Calculated properties

Formula & System & Functional & Remark & Result \\
\hline
O adsorbed on a freestanding WSe$_2$ monolayer & adsorbate surface density 0.66 × 10¹⁸ m⁻² & RPBE-D3//r2SCAN+rVV10 & not checked against measurements & adsorbate binding energy E$_b$ (more negative = stronger binding) -2.66 eV; adsorption energy per half O$_2$ molecule consumed, free O$_2$ as reference 0.24 eV \\
HfCp2Me2 adsorbed on amorphous SiO2 with 4.1 F per nm² & coverage 0.69 × 10¹⁴ cm⁻², molecular state & rev-vdW-DF2//r2SCAN+rVV10 & not checked against measurements; one small patch, and a learned potential made the glass; the surface is metastable, as it has a lower form & adsorbate binding energy E$_b$ (more negative = stronger binding) -0.60 eV \\
adsorbed Al(CH$_3$)$_3$ on Al-terminated RuAl(100) carrying 16.7 pre-adsorbed F per nm² & slab area 1.07 × 10⁻¹⁴ cm² per cell & optB88-vdW//rev-vdW-DF2 & the same calculation in rev-vdW-DF2 missed its lab check on clean surfaces; the surface itself rearranges; an adsorbed state may be short-lived & adsorption energy ΔE$_{ads}$ (exothermic negative) -0.60 eV \\
CO on 4H-polytype SiC(0001) whose top Si atoms each carry one H & coverage 1.02 × 10¹⁴ cm⁻², molecular state & HSE06-D3//r2SCAN+rVV10 & not checked against measurements & adsorbate binding energy E$_b$ (more negative = stronger binding) -0.12 eV \\
CH$_3$OH/NiSi(010) (Ni/Si-terminated, axis convention b < a < c) & - & optB88-vdW//rev-vdW-DF2 & the same calculation in rev-vdW-DF2 missed its lab check & adsorption energy ΔE$_{ads}$ (exothermic negative) -0.86 eV; ΔE$_{form}$ with CH$_4$, H$_2$O and H$_2$ gases as the energy reference 0.29 eV \\
C6H6 adsorbed on Si-terminated C54-TiSi2(111) precovered with 17.6 Si per nm² & 1.82 nm² cell & r2SCAN+rVV10//rev-vdW-DF2 & the same calculation in rev-vdW-DF2 missed its lab check on clean surfaces; the layer is metastable & adsorption energy ΔE$_{ads}$ (exothermic negative) -0.46 eV \\
MoO$_2$I$_2$ on Si-terminated Mo$_5$Si$_3$(110) & - & RPBE//rev-vdW-DF2 & the same calculation in rev-vdW-DF2 missed its lab check & adsorption energy ΔE$_{ads}$ (exothermic negative) -1.50 eV; formation energy relative to Mo(s), HI(g), H$_2$O(g) and H$_2$(g) -2.33 eV \\
ethylene glycol adsorbed on hydroxylated α-Al2O3(0001), with 15.3 bridging OH per nm² & coverage 0.73 per nm², intact & HSE06-D3//r2SCAN+rVV10 & not checked against measurements & adsorbate binding energy E$_b$ (more negative = stronger binding) -0.99 eV \\
Hf(NMe2)4 adsorbed on Si0.5Ge0.5(100)-(2×1), with one Cl on each dimer atom & coverage 0.82 per nm², intact & HSE06-D3//r2SCAN+rVV10 & not checked against measurements; one random arrangement of the alloy; at best metastable, as a reacted form is lower in r2SCAN+rVV10 & adsorbate binding energy E$_b$ (more negative = stronger binding) -0.71 eV \\
ZrCp(NMe2)3 adsorbed on TiN(111), with a full layer of NH in the places of the next N & coverage 0.68 × 10¹⁴ cm⁻², molecular state & rev-vdW-DF2 & not checked against measurements; an idealized termination & adsorbate binding energy E$_b$ (more negative = stronger binding) -0.74 eV \\
adsorbed Al(C$_2$H$_5$)$_2$F on Al/Co-terminated CoAl(110) & - & optB88-vdW//rev-vdW-DF2 & the same calculation in rev-vdW-DF2 missed its lab check; some starts fell apart, so it may be short-lived & adsorption energy ΔE$_{ads}$ (exothermic negative) -1.80 eV; formation energy relative to Al(s), CH$_4$(g), HF(g) and H$_2$(g) -0.53 eV \\
CpH on the Al/Rh-terminated RhAl(110) surface & - & r2SCAN+rVV10//rev-vdW-DF2 & the same calculation in rev-vdW-DF2 missed its lab check & adsorption energy ΔE$_{ads}$ (exothermic negative) -1.94 eV; formation energy ΔE$_f$ with respect to gaseous CH$_4$ and H$_2$ 4.82 eV \\
SiMe2(NMe2)2 adsorbed on hydroxylated monoclinic HfO2(-111), with 2.3 terminal OH, 2.3 bridging OH and 2.3 H2O per nm² & coverage 0.76 × 10¹⁴ cm⁻², molecular state & r2SCAN+rVV10 & not checked against measurements & adsorbate binding energy E$_b$ (more negative = stronger binding) -0.92 eV \\
O3 adsorbed on bare hexagonal La2O3(0001) & coverage 0.83 per nm², intact & rev-vdW-DF2//r2SCAN+rVV10 & - & adsorbate binding energy E$_b$ (more negative = stronger binding) -0.92 eV \\
Co(CO)$_3$(NO) on the (0001) surface of cobalt & - & rev-vdW-DF2 & this method missed its lab check; a ligand is bound by another atom than usual; some starts fell apart, so it may be short-lived & adsorption energy ΔE$_{ads}$ (exothermic negative) -2.89 eV; formation energy (reference states: Co(s), CH$_4$(g), H$_2$O(g), NH$_3$(g), H$_2$(g)) 5.71 eV \\
Ta((CH3)3CN)(N(CH3)2)3 adsorbed on Al-terminated Al3Ta(110) precovered with 15.1 H per nm² & slab area 1.86 × 10⁻¹⁴ cm² per cell & rev-vdW-DF2 & this method missed its lab check on clean surfaces & adsorption energy ΔE$_{ads}$ (exothermic negative) -1.08 eV \\
Zr(NEtMe)4 adsorbed on bare bixbyite In2O3(111) & coverage 0.56 × 10¹⁴ cm⁻², molecular state & ωB97M-V//r2SCAN+rVV10 & not checked against measurements & adsorbate binding energy E$_b$ (more negative = stronger binding) -3.45 eV \\
MeSO3H adsorbed on Ru(0001), with a full layer of H in fcc hollows & coverage 0.99 × 10¹⁴ cm⁻², molecular state & rev-vdW-DF2 & not checked against measurements & adsorbate binding energy E$_b$ (more negative = stronger binding) -0.36 eV \\
GaEt3 adsorbed on bare Mo(110) & coverage 0.89 × 10¹⁴ cm⁻², molecular state & r2SCAN+rVV10 & this method missed its lab check; at best metastable, as a reacted form is lower in r2SCAN+rVV10 & adsorbate binding energy E$_b$ (more negative = stronger binding) -2.45 eV \\
SiCl2I2 adsorbed on Si-terminated ZrSi2(021) (axes c < a < b) & - & r2SCAN+rVV10//rev-vdW-DF2 & the same calculation in rev-vdW-DF2 missed its lab check & adsorption energy ΔE$_{ads}$ (exothermic negative) -0.62 eV; formation energy referenced to gas-phase HCl, SiH$_4$, HI and H$_2$ -3.61 eV \\
AlH$_3$(N(CH$_3$)$_3$) on the Al/Ni-terminated NiAl(110) surface & - & rev-vdW-DF2 & this method missed its lab check & adsorption energy ΔE$_{ads}$ (exothermic negative) -1.94 eV; formation energy relative to Al(s), CH$_4$(g), NH$_3$(g) and H$_2$(g) 0.66 eV \\
Mo(NMe2)4 adsorbed on Si(100)-(2×1), with one OH and one H on each dimer, and every OH on the same side of the row & coverage 0.85 × 10¹⁴ cm⁻², molecular state & HSE06-D3//r2SCAN+rVV10 & not checked against measurements; the gap nearly closes, so it's sensitive to the cell and method & adsorbate binding energy E$_b$ (more negative = stronger binding) -0.95 eV \\
iPrOH adsorbed on bare Ta(110) & coverage 0.81 per nm², intact & r2SCAN+rVV10 & this method missed its lab check; at best metastable, as a reacted form is lower in r2SCAN+rVV10 & adsorbate binding energy E$_b$ (more negative = stronger binding) -1.35 eV \\
XeF$_2$ on bare tetragonal rutile SnO$_2$(110) & coverage 0.78 × 10¹⁴ cm⁻², molecular state & RPBE-D3//r2SCAN+rVV10 & not checked against measurements; depends on the slab's thickness; at best metastable, as a reacted form is lower in r2SCAN+rVV10 & adsorbate binding energy E$_b$ (more negative = stronger binding) -0.82 eV \\
NEt3 adsorbed on amorphous Si3N4 with 4.3 NH2 and 4.3 NH per nm² & coverage 0.86 × 10¹⁴ cm⁻², molecular state & HSE06-D3//r2SCAN+rVV10 & not checked against measurements; one small patch, and a learned potential made the glass; the surface is metastable, as it has a lower form & adsorbate binding energy E$_b$ (more negative = stronger binding) -0.73 eV \\
HF/a-Ta$_2$O$_5$ with 4.7 surface OH groups per nm² & coverage 0.79 × 10¹⁴ cm⁻², molecular state & HSE06-D3//r2SCAN+rVV10 & not checked against measurements; one small patch, and a learned potential made the glass; the surface is metastable, as it has a lower form & adsorbate binding energy E$_b$ (more negative = stronger binding) -0.88 eV \\
atomic Cl adsorbed on AlN(0001), with three F for every four top Al atoms & adsorbate surface density 1.00 × 10¹⁸ m⁻² & RPBE-D3//r2SCAN+rVV10 & not checked against measurements; the slab has an unscreened polarization field; a bond of the surface opens & adsorbate binding energy E$_b$ (more negative = stronger binding) -1.35 eV; adsorption energy per half Cl$_2$ molecule consumed, free Cl$_2$ as reference -0.06 eV \\
Co(CO)3(NO) adsorbed on a free monolayer of MoS2 & coverage 0.72 per nm², intact & ωB97M-V//r2SCAN+rVV10 & not checked against measurements & adsorbate binding energy E$_b$ (more negative = stronger binding) -0.46 eV \\
atomic F adsorbed on bare tetragonal SrTiO3(001), TiO2-ended & adsorbate surface density 0.83 × 10¹⁸ m⁻² & r2SCAN+rVV10 & not checked against measurements; a self-trapped state could be lower; the gap nearly closes, so it's sensitive to the cell and method; the real surface's reconstruction is left out & adsorbate binding energy E$_b$ (more negative = stronger binding) -3.45 eV; adsorption energy per half F$_2$ molecule consumed, free F$_2$ as reference -2.58 eV \\
Cl adatom on clean GaAs(110) & adsorbate surface density 0.74 × 10¹⁸ m⁻² & rev-vdW-DF2//r2SCAN+rVV10 & the same calculation in r2SCAN+rVV10 missed its lab check & adsorbate binding energy E$_b$ (more negative = stronger binding) -2.62 eV; adsorption energy per half Cl$_2$ molecule consumed, free Cl$_2$ as reference -1.20 eV \\
benzaldehyde adsorbed on bare W(110) & coverage 0.88 × 10¹⁴ cm⁻², molecular state & r2SCAN+rVV10 & this method missed its lab check & adsorbate binding energy E$_b$ (more negative = stronger binding) -4.87 eV \\
HCl adsorbed on hydroxylated bixbyite Y2O3(111), with 3.1 bridging OH per nm² & coverage 0.52 per nm², intact & ωB97M-V//r2SCAN+rVV10 & not checked against measurements; at best metastable, as a reacted form is lower in r2SCAN+rVV10 & adsorbate binding energy E$_b$ (more negative = stronger binding) -0.36 eV \\